| Compound | Method | Remark | Allen-Feldman thermal conductivity at 600 K [W/mK] |
|---|---|---|---|
| glassy Se-Ge-Sb-Ga (25 at.% Ge, 14 at.% Sb and 6 at.% Ga, balance Se) | r2SCAN+rVV10 | a learned potential made the glass; this method failed its lab check; its conductivities tend to be low | 0.179 |